Simulation summary

formula & functional & remark & result \\
\hline
amorphous zinc germanium tungsten silicon oxide (Ge/(Zn+Ge+W+Si) = 0.25, W/(Zn+Ge+W+Si) = 0.2, Si/(Zn+Ge+W+Si) = 0.05) & r2SCAN with HSE06's shift & a learned potential made the glass & calculated optical gap E$_{opt}$ from Tauc extrapolation 4.24 eV; refractive index (633 nm) 1.870 \\
amorphous Si71Al29 oxynitride with 20% N & r2SCAN meta-GGA & a learned potential made the glass & total dielectric constant (electronic + ionic) 5.42 \\